rutile (titanium dioxide), zinc at the titanium position, charge 0 by DFT (r2SCAN) (remark: such values missed their lab check, which had only other elements) → initial-state ΔBE(Ti 2p) vs. defect-free crystal (single atom at r = 2.9 Å from defect center) -0.17 eV, initial-state ΔBE(Ti 2p) vs. defect-free crystal (single atom at r = 3.1 Å from defect center) -0.15 eV, initial-state Ti 2p core-level binding-energy shift relative to the perfect crystal (single atom 3.4 Å from the defect center, lower value of the 2 inequivalent sites at that distance) -0.13 eV, initial-state ΔE_B(Ti 2p) w.r.t. perfect crystal (one atom at r = 3.4 Å from defect center, higher-valued of 2 site types at this r) 0.03 eV, Ti 2p core-electron binding energy shift ΔCEBE referenced to defect-free bulk (initial-state model, mean of 2 atoms at a distance of 3.5 Å from the defect centre) -0.11 eV, initial-state ΔBE(Ti 2p) vs. defect-free crystal (single atom at r = 3.6 Å from defect center) -0.20 eV